Computed values

compound	symmetry	system	theory	result
Cu2CdSiSe4	I-42m, no. 121	temperature: 300	r2SCAN meta-GGA	max. principal κ_L (300 K, BTE, r2SCAN) 3.58 W m-1 K-1; isotropic average of the lattice thermal conductivity tensor at 300 K without isotopic disorder (phonon Boltzmann equation, r2SCAN meta-GGA) 3.42 W m-1 K-1; relative weight of four-phonon processes in the scattering of heat-conducting phonons at 300 K (r2SCAN Boltzmann transport) 17.4 %; cutoff MFP giving half of the total lattice thermal conductivity at 300 K by the BTE with the r2SCAN meta-GGA 134.1 nm; lattice contribution to the thermal conductivity along a at 300 K (Boltzmann transport, r2SCAN functional) 3.58 W m-1 K-1; κ_L along b at 300 K (r2SCAN, phonon BTE) 3.58 W m-1 K-1
zinc pyrovanadate (Zn2V2O7)	P21/c, no. 14	temperature: 300, grain: 50	r2SCAN meta-GGA	max. principal κ_L (300 K, BTE, r2SCAN) 3.51 W m-1 K-1; isotropic average of the lattice thermal conductivity tensor at 300 K without isotopic disorder (phonon Boltzmann equation, r2SCAN meta-GGA) 3.16 W m-1 K-1; relative weight of four-phonon processes in the scattering of heat-conducting phonons at 300 K (r2SCAN Boltzmann transport) 6.1 %; cutoff MFP giving half of the total lattice thermal conductivity at 300 K by the BTE with the r2SCAN meta-GGA 30.2 nm; lattice contribution to the thermal conductivity along a at 300 K (Boltzmann transport, r2SCAN functional) 2.97 W m-1 K-1; κ_L along b at 300 K (r2SCAN, phonon BTE) 3.51 W m-1 K-1
MgCdSe2	Pna21	temperature: 300	r2SCAN meta-GGA	max. principal κ_L (300 K, BTE, r2SCAN) 5.33 W m-1 K-1; isotropic average of the lattice thermal conductivity tensor at 300 K without isotopic disorder (phonon Boltzmann equation, r2SCAN meta-GGA) 4.87 W m-1 K-1; relative weight of four-phonon processes in the scattering of heat-conducting phonons at 300 K (r2SCAN Boltzmann transport) 17.1 %; cutoff MFP giving half of the total lattice thermal conductivity at 300 K by the BTE with the r2SCAN meta-GGA 131.0 nm; lattice contribution to the thermal conductivity along a at 300 K (Boltzmann transport, r2SCAN functional) 4.41 W m-1 K-1; κ_L along b at 300 K (r2SCAN, phonon BTE) 4.52 W m-1 K-1
CdBeSe2	Pna21, no. 33	-	r2SCAN+rVV10	max. principal κ_L (300 K, BTE, r2SCAN) 7.11 W m-1 K-1